Computed values

Q: What does PBEsol on r²SCAN+rVV10 geometries give for a free-standing (111) slab of monoclinic (P21/c) Hf0.5Zr0.5O2 with 5 cation layers (Hf/Zr/Hf/Zr plane sequence, 4 substitutional NH on O sites per side per 49 Å² cell) (remark: not checked against measurements)?
A: The surface energy σ (mean of both faces, relative to the crystal and free NH3 and H2O at 0 K) is 2.65 J/m^2, the excess energy over the bulk monoclinic (P21/c) polymorph and free NH3 and H2O molecules at 0 K is 811.0 meV per cation and the E_sub per O replaced by NH (referenced to the clean slab, NH3 consumed, H2O formed, negative if favored) is 1.004 eV.

Task: estimate the LDA on r²SCAN+rVV10 geometries result for a free-standing (-111) slab of monoclinic (P21/c) ZrO2 with 5 cation layers (H2O adsorbed on both faces, 3 per 44 Å² on each) (remark: the same calculation in r2SCAN+rVV10 missed its lab check).
Answer: surface energy σ (mean of both faces, relative to the crystal and free H2O at 0 K) -0.38 J/m^2 and total-energy change on adsorption per H2O added to the pristine slab (negative if stabilizing) -1.547 eV

Task: estimate the one-shot HSE06 on r²SCAN+rVV10 orbitals and geometries result for a free-standing (111) slab of monoclinic (P21/c) HfO2 with 3 cation layers (clean surface) (remark: not checked against measurements).
Answer: surface energy σ (mean of both faces) 1.33 J/m^2 and total energy relative to the bulk m-phase (P21/c) 674.3 meV per cation

Task: estimate the PBEsol on r²SCAN+rVV10 geometries result for the 10-cation-layer rutile (P42/mnm) TiO2(001) slab in vacuum (pristine surfaces, ε_biaxial = -2%) (remark: not checked against measurements).
Answer: surface energy σ (mean of both faces, relative to the equally strained crystal) 1.30 J/m^2 and abs. face-to-face vacuum-level offset 0.08 eV